Computed values

Compound & Space group & System & Method & Remark & Result \\
\hline
β-Si$_{3}$N$_{4}$(0001) with 6.0 Si-H and 6.0 NH per nm² & - & etch step (*N)2(*NH)SiH + HF(g) + HF(g) → (*N)2SiHF···*NH2 + HF(g) (HF adding across the Si-N back bond (to *NH), with a second HF as the proton's relay), cell area 1.50 nm² & transition-state theory on r2SCAN+rVV10 & this method missed its lab check on barriers; the products lie above the transition state & log base 10 of the per-second reaction rate constant of the adsorbed species at 25 °C 1.6; log base 10 of the per-second reaction rate constant of the adsorbed species at 250 °C 6.0; log base 10 of the per-second reaction rate constant of the adsorbed species at 600 °C 8.2 \\
Al(CH$_{3}$)$_{3}$ adsorbed on CH$_{3}$-precovered Rh(211) with 7.5 CH$_{3}$ per nm² & - & supercell area of 1.07 nm² & optB88-vdW//rev-vdW-DF2 & the same calculation in rev-vdW-DF2 missed its lab check on clean surfaces; an adsorbed state may be short-lived; it may split as it lands; it binds differently on the clean surface & shift in adsorption energy vs. the clean surface (positive if weaker) 1.62 eV \\
amorphous SiO$_{2}$ surface carrying 4.1 × 10¹⁴ OH/cm² & - & band of the Si-O stretch of OH bonded to Si (mixed with the bend of OH bonded to Si; motion of the slab's own bonds; the higher in wavenumber of 2 such; one mode per cell) at the reacting site after the step O-H* + O-MoCl4* → (O)2MoCl3* + HCl (earlier: MoCl5 binds at O-H and loses Cl as HCl), 1.5 nm² surface cell & rev-vdW-DF2 & not checked against measurements; one small patch, and a learned potential made the glass; another conformer than in r2SCAN+rVV10; the product may have lower forms & IR intensity per cell with the field normal to the surface 46 km/mol \\
monoclinic HfO$_{2}$ & P2$_{1}$/c, #14 & Ca atom occupying a Hf lattice site adjacent to a W atom occupying a Hf lattice site (CaHf–WHf), charge -2, spin 1, about C1 symmetry, nucleus: Hf with 7 O at 2.05 to 2.23 Å, 3.41 Å from the atom with the most spin & HSE06 hybrid DFT & - & Voronoi atomic spin population ρ 0.003 electrons; N$_{d}$↑ − N$_{d}$↓ in the atom's PAW sphere 0.002 electrons \\
otherwise H-terminated Si(001)-(2×1) & - & reaction SiF4(g) → SiF3* + F* (dissociative adsorption) at neighbouring atoms of two dimers in one row (bare Si and bare Si), 2.36 nm² supercell & transition-state theory on r2SCAN+rVV10 & this method missed its lab check on barriers & log10(rate/s⁻¹) per free site from the gas at 1 Torr, 400 °C 0.1; log10(rate/s⁻¹) per free site from the gas at 1 Torr, 600 °C 0.7; log10(rate/s⁻¹) per free site from the gas at 1 Torr, 800 °C 1.1; log10(rate/s⁻¹) per free site from the gas at 1 Torr, 1000 °C 1.4; log10[k(400 °C)/s⁻¹], starting from the adsorbed state 8.3; log10[k(600 °C)/s⁻¹], starting from the adsorbed state 9.1 \\
Au & Fm-3m, #225 & vacancy-trapped chlorine, relative to the vacancy-free host, Cl adjacent to 12 Au, HCl as Cl source and H$_{2}$ as by-product & r2SCAN meta-GGA & not checked against measurements & solution energy E$_{sol}$ excluding zero-point energy 1.94 eV; ZPE-corrected solution energy 1.92 eV \\
interstitial gallium near the interface between amorphous Al$_{2}$O$_{3}$ and the underlying amorphous InGa$_{3}$Zn$_{2}$O$_{8}$ & - & 6.8 Å into the amorphous InGa3Zn2O8 from interface 1, bonded to 4 O at charge +3, bonded to 1 In + 3 O at charge +1 & HISS & one site in one model; shallow levels aren't counted & equilibrium trap charge state with E$_{F}$ at E$_{v}$ of a-InGa$_{3}$Zn$_{2}$O$_{8}$ 3 e; stable charge q with the Fermi energy at the amorphous InGa$_{3}$Zn$_{2}$O$_{8}$ conduction-band edge 1 e \\
a-In–Ga–Zn–O with cation ratio In:Ga:Zn = 4:1:1 & - & O atom (bonded to 3 In; 2.71 Å from the defect) at interstitial H (charge -1; as H on metal; nearest metals Ga at 1.6 Å, In at 2.8 Å, In at 3.1 Å, In at 3.3 Å and Ga at 3.3 Å) & HSE06 on r2SCAN geometries & such values missed their lab check; a learned potential made the glass; usually not the lowest form at this charge & electric quadrupole coupling constant C_Q of the O-17 nucleus 6.13 MHz \\
gas-phase abstraction Rh(MeCp)(chd) + NH2 → Rh(cyclo[CH2CHCHCHCHCH])(MeCp) + NH3 & - & chd: 1,3-cyclohexadiene & transition-state theory with Eckart tunneling on ωB97M-V//ωB97X-D3(BJ) & not checked against measurements; overstated, as the saddle lies below the reactants & common logarithm of the limiting high-pressure reaction probability per collision at 100 °C -4.6; common logarithm of the limiting high-pressure reaction probability per collision at 200 °C -4.5; common logarithm of the limiting high-pressure reaction probability per collision at 300 °C -4.5; common logarithm of the limiting high-pressure reaction probability per collision at 400 °C -4.4 \\
reaction of adsorbed HCl with adsorbed O to give adsorbed OH and adsorbed Cl on the Al-terminated (10-11) surface of Ni$_{2}$Al$_{3}$ & - & - & RPBE//rev-vdW-DF2 & not checked against measurements & Δ$_{r}$E for separately adsorbed species -1.54 eV \\
rock-salt AlN co-doped with 8.33 at.% Li and 16.7 at.% Hf (cation basis) & - & zero stress, one Al$_{36}$Hf$_{8}$Li$_{4}$N$_{48}$ special quasirandom structure (SQS) & DFT-LDA & the same calculation in r2SCAN+rVV10 missed its lab check & energy difference from the wurtzite phase, E − E$_{wurtzite}$ 58.0 meV per formula unit \\
In3AlAs4 & P-43m & Li on Al's site, an ordered alloy & r2SCAN+rVV10 & this charge state isn't settled & nearest-neighbour Li–As distance, charge state -1 2.44 Å; lithium displacement from the lattice site in the -1 charge state 0.05 Å \\
N_O substitutional defect near the SiO$_{2}$/Al$_{0.25}$Ga$_{0.75}$N interface, polar-face model & - & 2.2 Å into the a-SiO$_{2}$ layer from interface 1 with the (0001) metal face of Al$_{0.25}$Ga$_{0.75}$N, bonded to 2 Si & HSE06 hybrid DFT & one site in one model; this method missed its lab check; includes rebonding & 1D configuration coordinate offset ΔQ, charge states +1/0 16.8 amu^½ Å \\
Ge-O bond cleavage of cluster GeH(SiH$_{3}$)$_{2}$-OH (modelling SiGe) by aqueous OH⁻ & - & associative pathway, 3 additional explicit waters, etchant concentration 1 mol/L & ωB97M-V/SMD//B3LYP-D4 & this method missed its lab check & gas-phase electronic contribution to ΔG‡ at 25 °C -77.6 kJ mol⁻¹; continuum solvation contribution to the Gibbs energy of activation at 25 °C 54.3 kJ mol⁻¹; ZPE part of the Gibbs barrier (25 °C) 3.4 kJ mol⁻¹; thermal enthalpy correction to ΔG‡ (excluding ZPE) at 25 °C -2.4 kJ mol⁻¹; −TΔ‡S (25 °C) 59.2 kJ mol⁻¹ \\
transition state 3 for aqueous-phase rupture of the Si–N bond by H₂O with H$_{3}$PO$_{4}$ assistance in a Si(OH)$_{3}$-NHSi(NH$_{2}$)$_{3}$ cluster representing silicon nitride & - & 3 further explicit waters, etchant at 1 mol/L, associative path; at this point: H transfer & B3LYP-D4/C-PCM & - & Si-N bond distance (bond to the leaving group) 1.824 Å; imaginary frequency magnitude 760 cm⁻¹ \\
excess hydrogen atom in a-Cu$_{60}$Zr$_{40}$ & - & neglecting quantum-mechanical tunneling, mean for the set of cells & PBEsol + harmonic transition-state theory on rescaled r2SCAN geometries and vibrations & the same calculation in r2SCAN missed its lab check on diffusion barriers; for H in metallic glasses such barriers are mostly above the measured ones; a learned potential made the glass; may be off by several orders of magnitude & decadic logarithm of the 25 °C diffusion constant in m²/s -18.7; decadic logarithm of the 100 °C diffusion constant in m²/s -16.2; decadic logarithm of the 400 °C diffusion constant in m²/s -11.8 \\
exit-channel complex of the gas-phase Pt(CH$_{3}$)F$_{5}$ + Al(CH$_{3}$)$_{3}$ → Pt(CH$_{3}$)$_{2}$F$_{4}$ + Al(CH$_{3}$)$_{2}$F ligand exchange & - & S = 1 & ωB97X-D3(BJ) & a species has a lower, rearranged form; a species is a high-lying triplet, not what would really form & ΔS(298 K, 1 bar) relative to separated reactants -165.2 J/(mol K) \\
hydroxylated bixbyite In2O3(111), with 3.4 bridging OH per nm² & - & N atom (in C9H17N2Zr; bonded to 2 C and Zr) of the adsorbed product of the step O-H* + ZrCp(NMe2)3 → O-Zr(C5H5)(NMe2)2* + HNMe2, coverage 0.56 per nm² & HSE06 ΔSCF on r2SCAN+rVV10 geometries & its lab check passed, but had no case like this; the product may have lower forms & N 1s BE (vs. E$_{vac}$ of the adsorbate-free surface, one-point calibration to experiment) 402.60 eV \\
InAlP$_{2}$:Mg (P-4m2, 12.5% of Al sites, [Mg] = 1.4×10²¹ cm⁻³) & - & ordered alloy, periodically repeated neutral dopants, lattice constants fixed at the undoped r2SCAN values, no SOC & LAK on r2SCAN geometries & the same calculation in HSE06 missed its lab check & hole optical mass from rigid-band filling of the pure host to the same carrier concentration 0.733 m_e; bare plasma frequency ω$_{p}$ of the pristine host under rigid-band p-type doping to the same carrier density 1.60 eV \\
the reaction SiH3CH3* → CH3* + SiH3* on Si-terminated NiSi2(111) precovered with 9.5 Cl per nm² & - & 1.15 nm² cell & rev-vdW-DF2 & this method missed its lab check on clean surfaces' barriers; the surface itself rearranges; the barrier may be too high, as the path starts above the reactants' lowest state; the layer rearranges into a higher form than its reference, and a lower one may exist & forward barrier E$_{a}$,fwd, referenced to the adsorbed reactant 3.04 eV \\
atomic H adsorbed on Al/Ni-terminated NiAl(110) precovered with 2.4 dmap per nm² & - & 1.64 nm² cell, dmap: 1-dimethylamino-2-propoxide & optB88-vdW//rev-vdW-DF2 & the same calculation in rev-vdW-DF2 missed its lab check on clean surfaces; the layer rearranges into a lower form than its reference & E$_{form}$ (ref. H$_{2}$(g)) -0.30 eV \\
amorphous In-Ga oxide (In:Ga = 2:1) & - & In atom (neighbours O at 2.04, 2.13, 2.24, 2.27 and 2.30 Å; H at 1.84 Å; nearest metal In at 3.18 Å; 1.84 Å from the defect) at interstitial H (charge -1; as H on metal; nearest metals In at 1.8 Å, In at 2.0 Å, Ga at 2.7 Å, In at 3.5 Å and In at 3.6 Å) & r2SCAN ΔSCF & not checked against measurements; a learned potential made the glass; usually not the lowest form at this charge; includes a lasting rearrangement of the glass; without the cell's charged background, about 0.2 eV higher per unit of positive charge & In 3d core-level shift (CLS) from the mean In binding energy in the pristine film -0.23 eV \\
ferroelectric Pca21 HfO$_{2}$ with the Al_Hf–V_O pair at a head-to-tail 90° (011) domain wall & - & a twin that exchanges b and c, by the operation (a,c,b), charge +1, defect at (0.5, 0, 0.5) and (0.25, -0.25, 0.75) of the non-polar parent's cell, 3-fold O site, one defect per 74 Å² of wall, wall moving with oxygen staying in its cation tetrahedron & PBEsol on r2SCAN+rVV10 geometries & not checked against measurements; the periodic cell distorts the wall's potential step; the wall slides freely from some places; only estimated from the clean wall's barrier; uncorrected for its images' field, which can attract the wall & overall barrier to wall passage through the defect, lower-barrier direction 0.514 eV; ΔE$_{barrier}$ for the DW to pass the defect, overall, harder direction 1.408 eV \\
substitutional Ni on a Ru site at the metastable RuAl(110)/O-terminated α-quartz SiO$_{2}$(0001) coincidence interface & - & solute at its lowest-energy site, one per 1.26 nm², with SiO$_{2}$ strained 1.1% and -1% to fit a 10:6 surface-cell match at 0° rotation & r2SCAN meta-GGA & an idealized interface, with no sites tried inside the SiO2; the partner has distorted; the clean interface may be only metastable; the host has moments that may be an artifact; the interface was relaxed in a higher electronic state & minimum Ni-O distance from the solute 2.06 Å; minimum Ni-Al distance from the solute 2.49 Å; minimum Ni-Ru distance from the solute 2.51 Å; minimum Ni-Si distance from the solute 2.71 Å; Bader charge of solute Ni 0.19 e; Hirshfeld magnetic moment of the nickel solute 1.07 Bohr magnetons \\